Calculated properties

At the MACE-MPA-0 (machine-learned potential) level, the Pt(Ag) defect in AgCuAsO4 [I-4, No. 82] (1/4 substitution) shows a ΔE_sub of 0.9 eV.
At the r²SCAN+rVV10 level, the Bi(Y) defect in fergusonite YNbO4 [C2/c, No. 15] (1/4 substitution) shows a ΔE_sub of 7.2 eV.
According to optB86b-vdW, the Hf(Ac) defect in Na2AcBiSe4 [P2/m, No. 10] (1/4 substitution) (remark: doubtful: it includes the strain energy of another functional's geometry) has a ΔE_sub of 2.2 eV.
At the DFT-r2SCAN level, the Os(Ru) defect in filled skutterudite BaRu4Sb12 (1/8 substitution) shows a ΔE_sub of 0.7 eV.
At the r²SCAN+SOC level, the Al(Ga) defect in WNi6Ga [P4/mmm, No. 123] (1/4 substitution) shows a ΔE_sub of -0.5 eV.
At the DFT-HSE06 level, the As(S) defect in epsilon-In2S3 (1/18 substitution) (remark: doubtful: it includes the strain energy of another functional's geometry) shows a ΔE_sub of 2.2 eV.
At the N12 level, the Br(S) defect in CuAu-type CuInS2 (1/16 substitution) shows a ΔE_sub of 1.2 eV.
At the DFT (LDA) level, the Ag(Mg) defect (site 1 of 2) in MgCdTe2 [R3m, No. 160] (1/8 substitution) (remark: doubtful: it includes the strain energy of another functional's geometry) shows a ΔE_sub of 2.4 eV.
According to DFT-r2SCAN, the Se(O) defect (site 8 of 8) in MgZn3W4O16 [P2, No. 3] (1/32 substitution) has a ΔE_sub of 4.8 eV.
At the PET-MAD-S 1.6 (machine-learned potential) level, the Na(Zr) defect (8-fold site) in Zr5CuSb3 [P63/mcm, No. 193] (1/20 substitution) shows a ΔE_sub of 1.3 eV.
According to DFT-r2SCAN, the C(Ge) defect (next to 2 Si and 2 Sn) in Sn3Ge2Si7 [Pm, No. 6] (1/4 substitution) has a ΔE_sub of 1.6 eV.
According to DFT-HSE06, Si substituting for Ge in V7Ge [Pm-3] (1 in 4) has a ΔE_sub of -0.4 eV.